Computed values

[r2SCAN+rVV10] freestanding (1̄11)-oriented monoclinic Hf₀.₅Zr₀.₅O₂ (P21/c) thin film with a thickness of 5 cation layers, Hf and Zr alternating plane by plane, 4 surface O swapped one-for-one for NH on each side of a cell of area 44 Å² (remark: the same calculation in HSE06 missed its lab check; sensitive to the arrangement of H; the k-mesh can miss a band edge): ionisation energy (from the bulk band edge, mean of both faces) = 4.97 eV
[one-shot HSE06 on r2SCAN+rVV10 orbitals and geometries] freestanding HfO₂ membrane with (112) faces and 8 cation layers, derived from the tetragonal P42/nmc polymorph, Miller indices based on a 3.6 × 3.6 × 5.2 Å unit cell, each surface carrying 1 extra O in peroxide form per 36 Å² cell (remark: this method missed its lab check; the k-mesh can miss a band edge): ionisation energy (from the bulk band edge, mean of both faces) = 8.31 eV